r²SCAN+rVV10 gives β-Li₃PO₄ a density of 2.54 g/cm3, a signed distance to the hull of all other phases (positive above) of -156 meV atom⁻¹ and an E_coh of 5.09 eV per atom. Experimentally, Li3PO4 (Pmn21) has a density of 2.48 g/cm³ (lithiophosphate, X-ray).

r²SCAN+rVV10 gives Rb3Zn3H2F7 (Pmmm) a density of 4.83 g/cm3, a signed distance to the hull of all other phases (positive above) of 72 meV atom⁻¹ and an E_coh of 3.47 eV per atom.

DFT-r2SCAN predicts that Ge₂ON₂ (Cmc2₁, #36) has a density of 4.55 g/cm3, a signed distance to the hull of all other phases (positive above) of 4 meV atom⁻¹ and an E_coh of 4.69 eV per atom.

DFT-PBEsol gives Ti₇C (R3m, #160) a density of 4.69 g/cm3 and a total DOS at the Fermi energy of 0.74 per eV per atom.

DFT-r2SCAN gives CsCl-type CaPd a density of 5.64 g/cm3, a signed distance to the hull of all other phases (positive above) of 9 meV atom⁻¹ and a total DOS at the Fermi energy of 0.34 per eV per atom.

DFT-r2SCAN gives KCd₄P₃ (R3̄m, #166) a density of 4.92 g/cm3, a signed distance to the hull of all other phases (positive above) of -32 meV atom⁻¹ and an E_coh of 2.22 eV per atom.

BEEF-vdW gives YAuGe (P-6m2) a density of 9.24 g/cm3 and a total DOS at the Fermi energy of 0.14 per eV per atom.

DFT-r2SCAN predicts that NaSb(BO₃)₂ (R3̄c, #167) has a density of 4.01 g/cm3 and an E_coh of 5.51 eV per atom.

DFT-r2SCAN gives NiSbAs (Pmn2₁, #31) a density of 7.60 g/cm3, a signed distance to the hull of all other phases (positive above) of 11 meV atom⁻¹, an E_coh of 3.58 eV per atom and a total DOS at the Fermi energy of 0.43 per eV per atom.

r²SCAN+rVV10 predicts that NaScTe2 (R-3m) has a density of 4.72 g/cm3, a signed distance to the hull of all other phases (positive above) of -95 meV atom⁻¹ and an E_coh of 4.00 eV per atom.

DFT-PBEsol gives Ac₂MgO₄ (Cmce, #64) a density of 8.90 g/cm3.

DFT-r2SCAN predicts that PaH₂ (R3̄m, #166) has a density of 10.38 g/cm3, an E_coh of 3.98 eV per atom and a total DOS at the Fermi energy of 0.476 per eV per atom.